{"formula": "tetragonal strontium nickel molybdate(101) slab", "case": "terminated by a half layer of Ni, with O beneath, from the bulk band edges", "xc": "HSE", "E_vac − E_VBM [eV]": 5.56}
{"formula": "ZnMoF5(001) slab", "sg": "C2/c", "case": "terminated by a half layer of ZnF, with F beneath, from the bulk band edges", "xc": "r²SCAN+U", "E_vac − E_VBM [eV]": 8.48}
{"formula": "SrHfO3", "sg": "Cmcm", "case": "(001) surface, ending in Sr2O2 over O, from the bulk band edges", "xc": "HSE", "E_vac − E_VBM [eV]": 5.02}
{"formula": "indium β-alumina (InAl11O17)", "case": "(0001) face, terminated by a half layer of InO, with Al beneath, from the bulk band edges", "xc": "HSE", "E_vac − E_VBM [eV]": 6.17}
{"formula": "double perovskite LiLa2IrO6(001) slab", "case": "La2O2-terminated, with 2 O beneath, from the bulk band edges", "xc": "HSE", "E_vac − E_VBM [eV]": 4.22}
{"formula": "CdZn3S4", "sg": "P-43m", "case": "(110) surface, ending in S over 2 Zn, from the bulk band edges", "xc": "r²SCAN", "E_vac − E_VBM [eV]": 6.38}
{"formula": "Cs2Zn(N3)4(100) slab", "sg": "Pca2_1", "case": "terminated by a half layer of N, with N beneath, from the bulk band edges", "xc": "HSE", "E_vac − E_VBM [eV]": 6.47}
{"formula": "Nd3Au3Bi4(100) slab", "sg": "I-43d", "case": "NdAu-terminated, with 2 Bi beneath, from the bulk band edges", "xc": "r²SCAN+rVV10", "remark": "4f levels left out", "E_vac − E_VBM [eV]": 4.30}
{"formula": "BeZnSi2As4(001) slab", "sg": "I-4", "case": "terminated by a half layer of As, with ZnSi beneath, from the bulk band edges", "xc": "HSE", "E_vac − E_VBM [eV]": 5.67}
{"formula": "Ba3Sc4O9(02-27) slab", "sg": "R-3m", "case": "terminated by Ba (out of Ba3Sc4O9), with Ba2Sc4O9 (out of Ba3Sc4O9) and Ba3Sc4O9 beneath, from the bulk band edges", "xc": "HSE", "E_vac − E_VBM [eV]": 4.32}
{"formula": "Bi3AsS6", "sg": "Cmc21", "case": "(130) surface, ending in 2 S over Bi, from the bulk band edges", "xc": "r²SCAN+rVV10", "E_vac − E_VBM [eV]": 5.47}
{"formula": "K3Os(SO2)(CN)4·H2O(010) slab", "sg": "P-1", "case": "H-terminated, with OH (out of ONH), N (out of ONH) and KC beneath, from the bulk band edges", "xc": "HSE", "E_vac − E_VBM [eV]": 5.99}